Q: What does HSE06 hybrid DFT give for B2 CoGa [Pm-3m] (+0.75% biaxial strain in the (111) plane)?
A: The D(E) averaged from about 0.2 eV below to about 0.2 eV above E_F is 0.273 states/eV per atom, the avg. Fermi velocity v_F is 3.671 10⁵ m/s, the strain-induced change in total energy is 1.464 meV atom⁻¹ and the mean in-plane normal stress in the tension-positive convention is 2.724 GPa.

Q: What does AM05 give for tetragonal LuCuBi₂ [P4/nmm]?
A: The D(E) averaged from about 0.2 eV below to about 0.2 eV above E_F is 0.332 states/eV per atom.

Q: What does WC give for RuCuAl4 [P4/mmm]?
A: The D(E) averaged from about 0.2 eV below to about 0.2 eV above E_F is 0.462 states/eV per atom.

Task: estimate the WC result for B1 InP (+2.4% uniaxial strain along [110], other dimensions held).
Answer: D(E) averaged from about 0.2 eV below to about 0.2 eV above E_F 0.565 states/eV per atom and avg. Fermi velocity v_F 7.181 10⁵ m/s